## (100)-oriented Li2RaGeSe4 surface [I-42m, no. 121], d_slab = 10.5 Å
DFT-HSE06 results
valence band maximum below the vacuum level: 6.34 eV

## Rh2Sn3Pb [Fmm2, no. 42]
DFT (LDA) results
remark: doubtful: it includes the strain energy of another functional's geometry
mixing energy relative to RhSn2 and RhPb2 in the I4/mcm structure: 13.33 meV atom⁻¹

## Tl2Pd3Se4 [Fmmm, no. 69], substitutional In on the Tl site, sublattice concentration 1/8
DFT-r2SCAN results
lattice parameter a: 6.248 Å
lattice parameter b: 11.37 Å
lattice constant c: 12.45 Å
mean distance between the dopant and its 15 nearest neighbours: 3.614 Å
relative change in volume per atom: -0.466 %

## Ti2TaNb8 [C2/m], (110) surface, 8.6 Å film
HISS results
remark: doubtful: it includes the strain energy of another functional's geometry
surface formation energy: 2.55 J/m^2